| crystal | symmetry | system | theory | remark | result |
|---|---|---|---|---|---|
| wurtzite GaN | - | O-vacancy pair (O_{N}–V_{N}), charge +1, spin 1/2, about Cs symmetry, nucleus: Ga with 3 N at 1.94 to 1.98 Å, 2.91 Å from the atom with the most spin | PBEsol on HSE06 geometries | the isotropic part lacks core polarization | A_iso(⁶⁹Ga) 95.9 MHz; axial hyperfine coupling constant b of ⁶⁹Ga (with A∥ = a + 2b) 11.8 MHz |
| Si vacancy near the interface of HfO2/SiO2 on Si0.75Ge0.25(001) pseudomorphically strained to Si | - | 3.1 Å into the Si0.75Ge0.25 from interface 4, the lower (001) face of Si0.75Ge0.25 against SiO2, at a site bonded to 2 Ge + 2 Si, Fermi level at the VBM of Si0.75Ge0.25, against Si | HISS | one site in one model; a nearby site is lower; a lower state of another sort isn't counted; not converged with the cell's size; not checked against measurements | formation energy, charge state +1 3.99 eV |
| bare Ti(0001) substrate | - | ordered monolayer of the phosphonic acid C12H27O3P (R-PO(OH)2 → RPO3H* + ½ H2, R = dodecyl), coverage 3.37 molecules nm⁻², 1 per surface cell | optB88-vdW on rev-vdW-DF2 geometries | not checked against measurements; r2SCAN+rVV10's magnetism here may be an artefact; without spin, though the layer may be magnetic | energy of reaction per attached molecule starting from the unfunctionalised substrate and the gas (negative if downhill) -5.34 eV |
| ScAl | Pm-3m | Fe on Al's site | r²SCAN | not checked against measurements | heat of solution of iron (references: bulk Fe and bulk Al) 0.64 eV |
| Si3H8* dissociation to SiH3SiHSiH3* + H* on the (10-12) face of Si-terminated TaSi2 carrying 7.9 CH3O per nm² | - | surface cell area 1.53 nm² | harmonic transition-state theory on r²SCAN+rVV10//rev-vdW-DF2 | the same calculation in rev-vdW-DF2 missed its lab check on clean surfaces' barriers; the layer has a lower arrangement that the search missed; the surface itself rearranges; counts from the reactant's rearranged layer; the top may be too high, as its layer is in a higher form than the reactant's; the search may have missed a lower arrangement of the layer; may include a further rebuilding of the surface; getting through the layer probably has a higher barrier; only an estimate, as no saddle converged; further bonds break past the saddle | decadic logarithm of the reactive sticking coefficient at 300 °C in the absence of blocking by the layer -15.3 |
| GaAs (110) surface, otherwise clean | - | reaction Ga(C2H5)2* → GaC2H5* + H* + C2H4(g) (β-hydride elimination; the group's β H atom goes to a surface Ga atom that is three or more bonds from its site) at two bonded surface atoms (Ga-H and As-Ga(C2H5)2), 1.35 nm² surface cell | rev-vdW-DF2//r²SCAN+rVV10 | not checked against measurements | activation barrier 1.25 eV; Eb,rev referenced to the adsorbed products 0.50 eV; maximum uphill energy along the full pathway through desorption, from any state to any later one 1.26 eV |
| amorphous 1:3:6 indium-gallium-zinc oxide | - | Ga atom (bonded to 4 O; 3.28 Å from the defect) at an O vacancy holding one H (charge +1; as H on metal; the missing O was bonded to 2 Ga and 2 Zn; nearest metals Zn at 1.8 Å, Ga at 1.9 Å, Ga at 2.4 Å, Zn at 2.4 Å and Ga at 3.5 Å) | r²SCAN | not checked against measurements; a learned potential made the glass; without the cell's charged background, about 0.2 eV higher per unit of positive charge; with the core hole its sign may differ | initial-state gallium 1s core-electron binding energy minus its mean value in the film without defects 0.03 eV; change in the atom's initial-state Ga 1s binding energy on introducing the defect 0.00 eV |
| Al2O3 layer on the (0001) surface of Al0.25Ga0.75N | - | N vacancy (charge -1; 4.0 Å into the Al0.25Ga0.75N from the interface at the Ga face (0001) of Al0.25Ga0.75N; nearest its centre are Al at 1.8 Å, Ga at 1.8 Å and Ga at 1.9 Å) in a stack | PBEsol on HSE06 geometries | atoms' shifts narrowly missed their lab check; one small model of the interface; the glass has partly ordered | defect-induced initial-state N 1s binding-energy shift for one atom 3.3 Å from the defect center (highest value among 3 site types at that distance) -0.42 eV; initial-state N 1s binding energy shift due to the defect, for a single atom 3.4 Å from the defect centre -0.78 eV |
| beta-Ga2O3 | - | Ti-vacancy pair (Ti_{Ga}–V_{Ga}), most stable geometry for each charge state | HSE06 | the spin is unsure; the supercell may bias an open shell's anisotropy; not checked against measurements | Fermi level above EV at which the stable charge state changes between +1 and 0, for a hydrostatic volume change of -1.5% 0.600 eV; Fermi level above EV at which the stable charge state changes between +1 and 0, for a hydrostatic volume change of +1.5% 0.725 eV; (+1/0) charge transition level above the VBM at -2% biaxial strain in the (001) plane 0.476 eV; (+1/0) charge transition level above the VBM at +2% biaxial strain in the (001) plane 0.785 eV; defect level E(+1/0) − Ev, uniaxially stressed along [100] to -1% strain 0.624 eV; defect level E(+1/0) − Ev, uniaxially stressed along [100] to +1% strain 0.699 eV |
| dissociation of adsorbed O2 into 2 O adatoms on Ir(111) at an acetylacetonate coverage of 3.1 nm⁻² | - | 1.61 nm² cell, acac: acetylacetonate | optB88-vdW//rev-vdW-DF2 | the same calculation in rev-vdW-DF2 missed its lab check on clean surfaces' barriers; the layer rearranges into a lower form than its reference; an adsorbed state may be short-lived; the layer has a lower arrangement that the search missed; counts from the reactant's rearranged layer; the search may have missed a lower arrangement of the layer | activation energy from the adsorbed reactant 0.03 eV |
| rhombohedral perovskite LaAlO3 | - | substitutional Sc on the Al site, most stable geometry for each charge state | HSE06 | rough, as the host's stress is far from linear; not checked against measurements | dε(+1/0)/dP, referenced to the VBM -5 meV/GPa; pressure coefficient of the depth of the (+1/0) charge transition level below the conduction band edge -4 meV/GPa |
| aqueous conversion of [Ce(C2H3O2)(OH)(H2O)6]²⁺ (tricapped trigonal prismatic, singlet, ligand bound by 2 carboxyl O) to [Ce(C2H3O2)(OH)(H2O)5]²⁺ (dodecahedral, singlet, ligand bound by 2 carboxyl O) | - | balanced by liquid water; ligand, in any protonation state: acetate | ωB97M-V/SMD//B3LYP-D4 with no outer waters | not checked against measurements | standard Gibbs energy difference (products − reactants) at 25 °C -2.8 kJ mol⁻¹ |
| zinc-blende GaP | F-43m | N-Si pair (N_{P}–Si_{Ga}), charge -1, Cs symmetry, atom: the defect's Si, with 1 N, 2 P and 1 Ga as neighbours | r²SCAN | - | highest single-atom vibrational wavenumber with all other atoms frozen 471 1/cm; ν̃_E (intermediate-stiffness axis, all other atoms fixed) 308 1/cm; ν̃_E (softest axis, all other atoms fixed) 291 1/cm |
| nitrided SiO2 on 4H-SiC(11-20) | - | C atom (bonded to 1 H at 1.11 Å and 3 Si at 1.94 to 1.98 Å; bonded to the added H; 3.8 Å into the 4H-SiC from the interface) at interstitial H (charge +1; 4.8 Å into the 4H-SiC from the interface) in a stack | PBEsol ΔSCF on HSE06 geometries | atoms' shifts narrowly missed their lab check; one small model of the interface | C 1s BE shift (reference: mean peak position inside defect-free 4H-SiC) 1.49 eV; initial-state contribution to the C 1s core-level shift relative to the mean line position inside defect-free 4H-SiC 1.46 eV; C 1s final-state shift with respect to the mean line in the interior of pristine 4H-SiC 0.03 eV |
| bixbyite In2O3 | - | substitutional C on the O site, charge +3, spin 1/2, about C1 symmetry, nucleus: In with 5 O at 2.11 to 2.18 Å, 3.32 Å from the atom with the most spin | PBEsol on HSE06 geometries | this charge is never the stable one | NQCC of ¹¹⁵In 149 MHz; Voronoi spin population of the atom 0.102 electrons |
| amorphous InGaZnO4 generated with a cooling rate of 3 K/ps | - | In atom (with a share of the trapped electrons; neighbours O at 2.14, 2.22 and 2.29 Å; nearest metal In at 2.98 Å; 1.41 Å from the defect) at an O vacancy (charge 0; the missing O was bonded to 2 In and 1 Ga; nearest metals In at 1.4 Å, In at 2.3 Å, Ga at 2.4 Å, In at 3.1 Å and Zn at 3.2 Å) | r²SCAN | a learned potential made the glass | s-electron gain inside the atomic sphere vs. the same atom with no defect 0.27 |
| 4H-SiC(0001) with one OH on every top-layer Si atom | - | ordered monolayer of the silanetriol C7H10O3Si (O-H* + R-Si(OH)3 → O-Si(OH)2R* + H2O, R = benzyl), coverage 3.49 molecules nm⁻², 2 per surface cell | optB88-vdW on rev-vdW-DF2 geometries | not checked against measurements; on the hexagonally stacked one of this polytype's two terraces; the silanes aren't cross-linked | energy of reaction per attached molecule starting from the unfunctionalised substrate and the gas (negative if downhill) -1.03 eV |
| wurtzite AlN | P6_3mc | Ga-Ge pair (Ga_{Al}–Ge_{Al}), defect charge of -1 | r²SCAN | such values missed their lab check | N 1s XPS binding energy shift from the pristine host (initial-state approximation, one atom 1.2 Å away from the defect center) -0.09 eV; initial-state N 1s core-level binding-energy shift relative to the perfect crystal (single atom 2.5 Å from the defect center, lower value of the 2 inequivalent sites at that distance) -0.31 eV; N 1s BE(defective) − BE(pristine), initial state only, 2-atom mean for the higher-valued of 2 kinds of site at 2.5 Å from the defect centre -0.12 eV; N 1s XPS binding energy shift from the pristine host (initial-state approximation, one atom 3.2 Å away from the defect center) -1.92 eV; initial-state N 1s core-level binding-energy shift relative to the perfect crystal (single atom 3.4 Å from the defect center, lower value of the 2 inequivalent sites at that distance) -0.28 eV; initial-state N 1s core-level binding energy shift relative to the pristine crystal for an atom 3.4 Å from the defect center (higher value of 2 inequivalent site types at that distance) -0.12 eV |
| slab model of the monoclinic Hf0.5Zr0.5O2 (110) surface (P21/c, free-standing, 8 cation layers) | - | alternating planes of hafnium and zirconium, oxygen atoms added as peroxide, 1 on each face per 38 Å² cell | HSE06 on r²SCAN+rVV10 geometries | not checked against measurements | γ_surf (mean of both faces, relative to the crystal and free O2 at 0 K) 1.60 J/m²; relative energy (references: bulk monoclinic P21/c and free O2, 0 K) 475.8 meV per cation; E(parent bulk) − E(monoclinic P21/c bulk) 0.1 meV per cation; chemisorption energy per O from O2 as a peroxo species on the bare film (negative when favoured) 0.374 eV; size of the vacuum-level shift from one face to the other 0.08 eV; shift in bulk-based ionization potential from the bare-slab value (averaged over both surfaces) 0.48 eV |
| oxidation of the Si-Si bond of Si(OH)-Si by ClO⁻ in water, at a corner of a ten-atom silicon cage capped with H as on a (111) face (cluster model) | - | 3 extra explicit waters, c(etchant) = 1 mol/L, oxidation in one step | ωB97M-V/SMD//B3LYP-D4 | this method missed its lab check; only the oxidant's O transfer was searched, and its Cl transfer may be much faster | Gibbs free energy barrier at 25 °C (largest rise from the reactants or any preceding minimum) 36.1 kJ mol⁻¹; decadic logarithm of the Eyring–Polanyi rate per bond in s⁻¹ at 25 °C with etchant at 1 mol dm⁻³ 6.5; log_10 of the per-bond second-order Eyring rate constant (M⁻¹ s⁻¹) at 25 °C in the dilute limit 6.5 |
| a-InZnO (In:Zn = 1:1) | - | O atom (of a hydroxyl; neighbours Zn at 1.90 Å (which has 4 O), Zn at 2.03 Å (4 O), In at 2.35 Å (5 O); H at 1.002 Å; 1.0 Å from the defect) at interstitial H (charge +1; as a hydroxyl; nearest metals Zn at 2.5 Å, Zn at 2.5 Å, In at 2.7 Å, In at 3.0 Å and In at 3.0 Å), 1 eV line broadening, absolute energy scale set by the measured peak of ZnO | LAK with a full core hole on r²SCAN geometries | such values missed their lab check; a learned potential made the glass | oxygen K-edge photoabsorption onset (defined by σ reaching 0.25 Mb) 533.54 eV; center of mass of the O K-edge XAS spectrum between 528 and 548 eV 539.49 eV; location of the 1st of 2 maxima in the O K-edge absorption cross-section 535.2 eV; energy of the 2nd of 2 maxima in the oxygen K-edge X-ray absorption spectrum 538.4 eV |
| hydroxylated monoclinic HfO2(-111), with 2.3 terminal OH, 2.3 bridging OH and 2.3 H2O per nm² | - | N atom (in C8H26N4Zr; bonded to H, 2 C and Zr; donating an H bond to O; one of 2 alike) of reacted Zr(NMe2)4 (turned into C8H26N4Zr (with H2 from the slab, on O)), coverage 0.76 per nm² | PBEsol ΔSCF on r²SCAN+rVV10 geometries | not checked against measurements; other products may be lower | N 1s core-electron binding energy shift (ΔCEBE) from N attached to 2 C and one Zr in gaseous Zr(N(CH3)2)4 1.69 eV |
| H2O2-mediated Y–O bond scission in the Y2O3 model cluster YF2(H2O)-OY(OH)2(H2O) in water without cleavage of the etchant's O–O bond | - | explicit solvation by 3 further H2O, 1 mol dm⁻³ etchant, mechanism in which the metal first coordinates the new ligand | LC-ωPBE-D3(BJ)/SMD//B3LYP-D4 | this method missed its lab check; in ωB97M-V/SMD it lies below a neighboring minimum, so is no barrier from that side; includes the metal's uptake of water; the metal may hold too few waters; forms with a further bridge, which can be much lower, were left out | Gibbs free energy of the second transition state (H transfer) relative to the separated reactants at 25 °C -76.1 kJ mol⁻¹; TS3 free energy referenced to the free reactants (H transfer, 25 °C) -85.7 kJ mol⁻¹ |
| amorphous 2:3:1 indium-gallium-zinc oxide | - | O atom (bonded to 2 In and 2 Ga; 3.45 Å from the defect) at interstitial H (charge +1; as a hydroxyl; nearest metals Ga at 2.5 Å, In at 2.6 Å, Ga at 2.7 Å, In at 2.9 Å and Ga at 2.9 Å) | LAK on r²SCAN geometries | such values missed their lab check; a learned potential made the glass | ¹⁷O quadrupole coupling C_Q (eQV_zz/h) 2.25 MHz |